Al on In's site with added H near the interface of amorphous HfO2 on amorphous In2O3, 3.0 Å into the amorphous In2O3 from interface 1 by HSE06 (remark: one site in one model; not checked against measurements) -> binding energy of H relative to a free H atom (positive if bound), charge state +2 before and after binding 3.54 eV, binding energy of H relative to a free H atom (positive if bound), charge state +1 before and after binding 4.93 eV, detachment energy of hydrogen as a free atom when the Fermi level lies at the valence band edge of amorphous In$_2$O$_3$ 5.66 eV, detachment energy of hydrogen as a free atom when the Fermi level lies at midgap of amorphous In$_2$O$_3$ 4.64 eV, hydrogen binding energy (positive when bound, relative to the free atom) for E$_F$ at the bottom of the conduction band of amorphous In$_2$O$_3$ 3.85 eV
the reaction SiIN(C(CH3)(NCH3))(CH3)* → Me-amd* + SiI* on Si-terminated NiSi2(111), Me-amd: N,N'-dimethylacetamidinate by RPBE//rev-vdW-DF2 (remark: a lower path, on which other bonds change too, may exist) -> E$_{TS}$ − E$_{IS}$, with the adsorbed reactant as initial state 0.86 eV